First-principles data

At the r²SCAN level, Mg3Ag6In2 in C2/m shows a reflectance trough wavelength of 720 nm and a minimum reflectance of the dip of 63 %. According to r²SCAN, Ca3In11 in Immm has a reflectance trough wavelength of 740 nm and a minimum reflectance of the dip of 67 %. According to r²SCAN, Sr2Ag4Sn3Ge in P-4m2, no. 115 has a reflectance trough wavelength of 490 nm and a minimum reflectance of the dip of 33 %. According to r²SCAN, BaSrPt2 in Amm2 has a reflectance trough wavelength of 610 nm and a minimum reflectance of the dip of 41 %. According to r²SCAN, YTh3P4 in Pm-3m, no. 221 has a reflectance trough wavelength of 730 nm and a minimum reflectance of the dip of 8 %. According to r²SCAN, Rh2ZrAl in I4/mmm, no. 139 has a reflectance trough wavelength of 470 nm and a minimum reflectance of the dip of 39 %. According to r²SCAN, YbFe6Ge6 in P6/mmm, no. 191 has a reflectance trough wavelength of 440 nm and a minimum reflectance of the dip of 46 %. According to r²SCAN, Heusler MgPd2In has a reflectance trough wavelength of 410 nm and a minimum reflectance of the dip of 29 %. According to r²SCAN, Ca6Ir7Al16 in Fm-3m, no. 225 has a reflectance trough wavelength of 460 nm and a minimum reflectance of the dip of 28 %. At the r²SCAN level, Sc3Pd5Ag in P63/mcm, no. 193 shows a reflectance trough wavelength of 530 nm and a minimum reflectance of the dip of 40 %. According to r²SCAN, Ti5In in P-62m, no. 189 has a reflectance trough wavelength of 410 nm and a minimum reflectance of the dip of 51 %. At the r²SCAN level, TaRhPt4 in C2/m shows a reflectance trough wavelength of 400 nm and a minimum reflectance of the dip of 56 %. According to r²SCAN, Sc8Ge3BiTe4 in R-3m, no. 166 has a reflectance trough wavelength of 520 nm and a minimum reflectance of the dip of 37 %. According to r²SCAN, Ti3ZnC2 in P63/mmc, no. 194 has a reflectance trough wavelength of 650 nm and a minimum reflectance of the dip of 37 %. According to r²SCAN, Ca5CuIn4 in P4/mmm, no. 123 has a reflectance trough wavelength of 510 nm and a minimum reflectance of the dip of 51 %. At the r²SCAN level, Ag2Au8Zn in C2/m, no. 12 shows a reflectance trough wavelength of 420 nm and a minimum reflectance of the dip of 39 %.